DFT results

We ran r2SCAN+rVV10 on α-quartz SiO2(0001) (9.7 geminal silanols per nm²) with adsorbed Si2H6 (molecular adsorption, coverage 0.70 nm⁻²) and found that its vacuum level shift on adsorption is -0.01 eV. We ran r2SCAN+rVV10 on Si2H6 adsorbed on fluorinated monoclinic ZrO2(-111), with 18.0 F per nm² (coverage 0.75 per nm², intact) (remark: the surface is metastable, as it has a lower form) and found that its vacuum level shift on adsorption is -0.42 eV. When SOCl2 adsorbed on bare Si(100), with buckled dimers (p(2×2)) (coverage 0.85 per nm², intact) is calculated with r2SCAN+rVV10 (remark: at best metastable, as a reacted form is lower in r2SCAN+rVV10; a bond of the surface opens), the vacuum level shift on adsorption is -0.06 eV.